compound, space group, functional, L* (CIELAB colour), a*, CIE b*, chroma (C*ab)
monoclinic Sn₆TeSe₅, C2/m, r2SCAN+rVV10, 85, -4, 0.00, 4
SrAu2ZnAl, I-4m2, r²SCAN, 87, -4, 1, 4
cubic SrPtAl, P2₁3, r²SCAN, 75, -5, 4, 6
tetragonal Zr₂RhAu₃, P4mm, r²SCAN, 75, 1, -4, 4
tetragonal Hf₂Ni₄AlSi₃, P4̄m2, r²SCAN, 72, 0.00, 1, 1
cubic LiPdAl₂, Fm3̄m, r²SCAN, 57, 8, -26, 27
orthorhombic Yb₃Pd₂Ga₉, Immm, r²SCAN, 82, -2, 3, 3
tetragonal MgIr₄ZnGa₂, P4/mmm, r²SCAN, 72, 0.00, -2, 2
trigonal Ca₃Ag₂Zn₂Sb₄, P3̄m1, r2SCAN+rVV10, 77, -5, -3, 6
orthorhombic ScMg₂Ru, Immm, r²SCAN, 79, 0.00, -1, 1
trigonal MoCr₃Ga₂C₂, P3m1, r²SCAN, 77, -1, 4, 4
tetragonal La₄Mg₃Co, P4/mmm, r²SCAN, 80, 0.00, 0.00, 0.00
tetragonal ScRh₂Si, I4/mmm, r²SCAN, 72, 1, 0.00, 1
hexagonal Sc₂Co₃Pd, P6₃/mmc, r²SCAN, 81, 2, 3, 4
tetragonal LaCoPO, P4/nmm, r²SCAN, 64, 3, 8, 8
rhombohedral LiY₃Tl₄, R3̄m, r²SCAN, 83, -1, 2, 2
orthorhombic SrAl₂, Imma, r²SCAN, 82, -2, 1, 2
monoclinic PdPt₂Bi₄, C2/m, r2SCAN+rVV10, 85, 0.00, 7, 7
hexagonal Y₄GaC₂S, P6̄m2, r²SCAN, 69, -1, 18, 18
tetragonal Sc₄PdZn₃, P4/mmm, r²SCAN, 73, 3, 5, 6
Sc3MgPd4, R-3m, r²SCAN, 72, 2, 17, 17
cubic Y₁₂InGa₆, Im3̄, r²SCAN, 80, 2, 1, 2
rhombohedral BaMg₂Ag₂Ga₂, R3̄m, r²SCAN, 71, 10, -4, 10
Ca2Pd6SiP, Pmmn, r²SCAN, 74, 1, -2, 2
Sc4CuS2, Cmcm, r²SCAN, 71, 2, 9, 9
Ag4Al7, C2/m, r²SCAN, 91, 0.00, 0.00, 0.00
TaRu2Be, Fm-3m, r²SCAN, 76, -3, 3, 4
YCo3Ni2, P6/mmm, r²SCAN, 82, -1, 0.00, 1
hexagonal ScNi₂Zn₃, P6/mmm, r²SCAN, 76, -2, -2, 2
tetragonal ordered Mg₀.₅Zn₀.₅Al, I4̄m2, r²SCAN, 94, -1, 0.00, 1
trigonal HfZrSbP, P3̄m1, r²SCAN, 72, 0.00, 1, 1
orthorhombic La₂Pd₂Pt₆Sb, Amm2, r²SCAN, 79, 2, 3, 4